Within PBEsol+DMFT, HfNbS3Te (P3m1, no. 156) (+0.75% [1-100] uniaxial strain) is found to have a largest persistent d-electron local moment in the paramagnet of 0.265 Bohr magnetons, a largest instantaneous d-shell magnetic moment of 1.694 Bohr magnetons and a m*/m_band of 1.182.
Within HSE06 hybrid DFT, BaAg2GeSSe3 (Cm) is found to have a cell parameter a of 8.427 Å, a lattice parameter b of 10.04 Å, a lattice constant c of 6.493 Å, a mass density of 5.477 g/cm3, a nearest-neighbor distance averaged over all atoms of 2.508 Å and a lattice angle β of the conventional cell of 129.9 deg.
Within HSE06 hybrid DFT, Pb4SnSe3Te2 (I4mm, no. 107) (+2% (001) biaxial strain, out-of-plane dimension fixed) is found to have a theoretical Eg of 0.81 eV.
TiNi2Si6 (P-3m1, no. 164) (-3% (0001) biaxial strain, out-of-plane dimension fixed) was studied in DFT (PBEsol), where its electronic DOS in a window of about ±0.2 eV centered on the Fermi energy equals 0.357 states/eV per atom, its E(ε) − E(0) equals 31.71 meV per atom and its ⟨σ∥⟩ (tension positive) equals -12.61 GPa.
Cu3Bi3Te5Se (Cm, no. 8) was studied in r2SCAN meta-GGA (remark: doubtful: the cells may differ in a second way, such as a distortion that only some of them made, so their differences needn't come from the stated change), where its mass density equals 7.374 g/cm3.
RhCo3Ni2Al6 (I4/mmm, no. 139) was studied in r2SCAN meta-GGA (remark: doubtful), where its cell volume per atom equals 11.9 Å^3/atom.
C5BCl2MnO5 (Fdd2, no. 43) (pressure: 2 GPa) was studied in HSE06+D3, where its theoretical minimum direct band gap equals 5.010 eV.
Al3S4 (P-43m, no. 215) was studied in HSE06 hybrid DFT (remark: doubtful: it includes the strain energy of another functional's geometry), where its relative total energy (C2/m phase taken as zero) equals 39.99 meV per atom.
α-Li3Sb (+3.6% (0001) biaxial strain, out-of-plane dimension fixed) was studied in DFT (PBEsol), where its nearest-neighbor distance averaged over all atoms equals 2.739 Å, its shortest bond length from Sb to its first coordination sphere equals 2.777 Å and its maximum distance from Sb to its first-shell neighbors equals 3.088 Å.
Within DFT (PBEsol), LiNbCl6 (R-3, no. 148) is found to have a me* of 1.50 m_0.
Within SCAN+rVV10, C14H18Ag2Cl4P2 (C2/m, no. 12) (remark: doubtful: it includes the strain energy of another functional's geometry) is found to have an E_f of -0.14 eV atom⁻¹.
Within rev-vdW-DF2, C7H8Cl2O4 (C2, no. 5) (pressure: 4 GPa) is found to have a me* of 4.25 m_0.